Computed values

crystal & symmetry & case & method & remark & result \\
\hline
monoclinic HfO2 & - & Mg_Hf, μ_tot(q = +1) = 1 μB, μ_tot(q = 0) = 0 μB & HISS & the same atoms are lower as another defect & mass-weighted displacement ΔQ between the charge states (+1/0) 3.00 amu^½ Å; largest displacement of an atom between the charge states (+1/0) 0.22 Å \\
diamond cubic Si & - & C_i–H_i center, μ_tot(q = 0) = 1 μB, μ_tot(q = -1) = 0 μB & DD-r2SCAN & - & mass-weighted displacement ΔQ between the charge states (0/-1) 2.42 amu^½ Å; largest displacement of an atom between the charge states (0/-1) 0.32 Å \\
β-Si3N4 & - & Cr_Si, μ_tot(q = +1) = 1 μB, μ_tot(q = 0) = 2 μB & HISS & - & mass-weighted displacement ΔQ between the charge states (+1/0) 0.85 amu^½ Å; largest displacement of an atom between the charge states (+1/0) 0.08 Å \\
wurtzite GaN & P63mc & Mo_i, μ_tot(q = +3) = 3 μB, μ_tot(q = +2) = 2 μB & DD-r2SCAN & - & mass-weighted displacement ΔQ between the charge states (+3/+2) 2.28 amu^½ Å; largest displacement of an atom between the charge states (+3/+2) 0.21 Å \\
β-SiC & - & Ni_Si, μ_tot(q = +1) = 1 μB, μ_tot(q = 0) = 2 μB & HSE06 & - & mass-weighted displacement ΔQ between the charge states (+1/0) 0.78 amu^½ Å; largest displacement of an atom between the charge states (+1/0) 0.06 Å \\
monoclinic Ga1 In1 O4 Zn1 & P2/m & Al_Ga–Va_O center, cation-ordered model, O sublattice site surrounded by 2 Ga + 2 Zn at 1.99 Å on average, spin moment 1 μB at charge +1 and 0 μB at charge 0, higher-energy local minimum at charge +1 & DD-r2SCAN & one charge is never the lowest (negative U); the pair isn't bound at some charges & mass-weighted displacement ΔQ between the charge states (+1/0) 4.89 amu^½ Å; largest displacement of an atom between the charge states (+1/0) 0.30 Å \\
low quartz (SiO2) & - & vanadium incorporated on the Si sublattice, μ_tot(q = +1) = 0 μB, μ_tot(q = 0) = 1 μB & HSE06 & - & mass-weighted displacement ΔQ between the charge states (+1/0) 1.80 amu^½ Å; largest displacement of an atom between the charge states (+1/0) 0.19 Å \\